At the DFT-PBEsol level, NaZnSH (R-3m) shows a minimum optical phonon frequency ω_min at the Γ point (imaginary modes negative) of 60.16 1/cm, a mean clamped-ion dielectric constant of 4.591, a zero-frequency electronic refractive index (directional average) of 2.143 and a birefringence Δn (ne − no) of -0.196.